Computed values

Formula	Functional	Result
oxygen on +3%-strained Co_ML/Cu(111)	the mean of r2SCAN and BEEF-vdW	adsorption energy of atomic oxygen at 1/4 monolayer coverage -3.21 eV; ΔE_ads(O, 1/4 → 1/2 ML) -2.18 eV; adsorption energy of oxygen on increasing the coverage from 1/2 to 1 ML -1.89 eV; ΔΦ at 1/4 ML 0.14 eV; ν⊥(O) at 1/4 ML 427 cm^-1; swap energy of the two topmost layers of the oxygen-covered surface 0.58 eV/atom
O* on strained Ir(111) (ε = +1%)	BEEF-vdW (VASP, free layers: 2, k points: 12, layers: 4)	adsorption energy of atomic oxygen at 1/4 monolayer coverage -1.54 eV; ΔΦ at 1/4 ML 0.22 eV
O_ads on Re(0001) covered with one monolayer of Ru	r2SCAN (VASP, free layers: 2, k points: 12, layers: 6)	adsorption energy of atomic oxygen at 1/4 monolayer coverage -3.09 eV; ΔΦ at 1/4 ML 0.52 eV
O* on strained Zr(0001) (ε = +1%)	r2SCAN (VASP, free layers: 2, k points: 12, layers: 4)	adsorption energy of atomic oxygen at 1/4 monolayer coverage -6.35 eV
O on Mo/W/Mo(110) (ε = +2%)	the mean of r2SCAN and BEEF-vdW	adsorption energy of atomic oxygen at 1/4 monolayer coverage -4.31 eV; ΔE_ads(O, 1/4 → 1/2 ML) -4.05 eV; swap energy of the two topmost layers of the oxygen-covered surface 0.12 eV/atom
oxygen on a monolayer of Ni on Ni on Co(0001) at +3% strain	HSE06 (our DFT code)	adsorption energy of atomic oxygen at 1/4 monolayer coverage -2.18 eV; ΔE_ads(O, 1/4 → 1/2 ML) -1.53 eV; ΔΦ at 1/4 ML 1.41 eV
O* on strained Rh(111) (ε = +1.5%)	BEEF-vdW (VASP)	adsorption energy of atomic oxygen at 1/4 monolayer coverage -1.70 eV
oxygen on a monolayer of Pd on Pt on Pd(111) at +3% strain	the mean of r2SCAN and BEEF-vdW	adsorption energy of atomic oxygen at 1/4 monolayer coverage -1.44 eV; ν⊥(O) at 1/4 ML 434 cm^-1; swap energy of the two topmost layers of the oxygen-covered surface 0.088 eV/atom
oxygen on a monolayer of Rh on Rh on Ru(0001)	the mean of r2SCAN and BEEF-vdW	adsorption energy of atomic oxygen at 1/4 monolayer coverage -2.11 eV; ΔE_ads(O, 1/4 → 1/2 ML) -1.36 eV; adsorption energy of oxygen on increasing the coverage from 1/2 to 1 ML -0.67 eV; ΔΦ at 1/4 ML 0.43 eV; ν⊥(O) at 1/4 ML 483 cm^-1; swap energy of the two topmost layers of the oxygen-covered surface 0.00 eV/atom
O* on strained Tc(0001) (ε = +9%)	BEEF-vdW (VASP, free layers: 4, k points: 12, layers: 7)	adsorption energy of atomic oxygen at 1/4 monolayer coverage -3.84 eV; ΔE_ads(O, 1/4 → 1/2 ML) -3.41 eV; adsorption energy of oxygen on increasing the coverage from 1/2 to 1 ML -2.69 eV
Pd/Os/Ru(0001) surface (one Pd layer) with adsorbed oxygen	BEEF-vdW (Quantum ESPRESSO, free layers: 2, layers: 4)	adsorption energy of atomic oxygen at 1/4 monolayer coverage -0.80 eV; ν⊥(O) at 1/4 ML 453 cm^-1
oxygen on a monolayer of Pt on Ir on Pt(111) at +2.5% strain	the mean of r2SCAN and BEEF-vdW	adsorption energy of atomic oxygen at 1/4 monolayer coverage -1.13 eV; ΔE_ads(O, 1/4 → 1/2 ML) -0.79 eV; adsorption energy of oxygen on increasing the coverage from 1/2 to 1 ML 0.04 eV; ν⊥(O) at 1/4 ML 394 cm^-1; swap energy of the two topmost layers of the oxygen-covered surface -0.14 eV/atom
atomic oxygen on the Ni monolayer supported on Pd/Pt(111) at a strain of -2.5%	the mean of r2SCAN and BEEF-vdW	adsorption energy of atomic oxygen at 1/4 monolayer coverage -2.97 eV; ν⊥(O) at 1/4 ML 393 cm^-1; swap energy of the two topmost layers of the oxygen-covered surface 0.57 eV/atom
oxygen on Pd(111) at -2% strain	r2SCAN (our DFT code, four layers)	adsorption energy of atomic oxygen at 1/4 monolayer coverage -1.43 eV; ΔΦ at 1/4 ML 0.52 eV
O_ads on Au(111) covered with one monolayer of Ag	the mean of r2SCAN and BEEF-vdW	adsorption energy of atomic oxygen at 1/4 monolayer coverage -0.45 eV; ΔE_ads(O, 1/4 → 1/2 ML) 0.54 eV; adsorption energy of oxygen on increasing the coverage from 1/2 to 1 ML 1.53 eV; ΔΦ at 1/4 ML 1.14 eV; ν⊥(O) at 1/4 ML 378 cm^-1; swap energy of the two topmost layers of the oxygen-covered surface 0.026 eV/atom
oxygen on Cu(111) at -2% strain	the mean of r2SCAN and BEEF-vdW	adsorption energy of atomic oxygen at 1/4 monolayer coverage -1.42 eV; ΔE_ads(O, 1/4 → 1/2 ML) -0.05 eV; adsorption energy of oxygen on increasing the coverage from 1/2 to 1 ML 1.37 eV; ΔΦ at 1/4 ML 1.05 eV; ν⊥(O) at 1/4 ML 482 cm^-1; swap energy of the two topmost layers of the oxygen-covered surface 0.00 eV/atom